Computed values

At the r2SCAN level, Gd2CoGa8 (space group P4/mmm) shows a mean net atomic charge of Gd from Bader analysis of 1.30 e, a mean net atomic charge of Co from Bader analysis of -0.56 e and a mean net atomic charge of Ga from Bader analysis of -0.26 e.

At the r²SCAN+rVV10 level, C11H14O8 (space group P2_1) shows a mean net atomic charge of C from Bader analysis of 0.75 e, a mean net atomic charge of H from Bader analysis of 0.07 e and a mean net atomic charge of O from Bader analysis of -1.16 e.

At the r2SCAN level, AcGaZrO5 (space group C2/c) shows a mean net atomic charge of Ga from Bader analysis of 1.90 e, a mean net atomic charge of Ac from Bader analysis of 2.34 e, a mean net atomic charge of Zr from Bader analysis of 2.69 e and a mean net atomic charge of O from Bader analysis of -1.39 e.

According to r2SCAN, La13Au2 (space group P-1) has a mean net atomic charge of La from Bader analysis of 0.30 e and a mean net atomic charge of Au from Bader analysis of -1.93 e.

According to r2SCAN, La2ScRh3Sb4 (space group P-4m2) has a mean net atomic charge of La from Bader analysis of 1.57 e, a mean net atomic charge of Sc from Bader analysis of 1.49 e, a mean net atomic charge of Rh from Bader analysis of -0.96 e and a mean net atomic charge of Sb from Bader analysis of -0.44 e.

At the r²SCAN+rVV10 level, Cs3OAt (space group P63/mmc) shows a mean net atomic charge of Cs from Bader analysis of 0.74 e, a mean net atomic charge of O from Bader analysis of -1.43 e and a mean net atomic charge of At from Bader analysis of -0.79 e.

At the r2SCAN level, Sr2Ca2Pt3 (space group R-3m) shows a mean net atomic charge of Sr from Bader analysis of 1.27 e, a mean net atomic charge of Ca from Bader analysis of 1.35 e and a mean net atomic charge of Pt from Bader analysis of -1.74 e.

According to r2SCAN, YTiSbO6 (space group P-31c) has a mean net atomic charge of Y from Bader analysis of 2.36 e, a mean net atomic charge of Ti from Bader analysis of 2.36 e, a mean net atomic charge of Sb from Bader analysis of 3.08 e and a mean net atomic charge of O from Bader analysis of -1.30 e.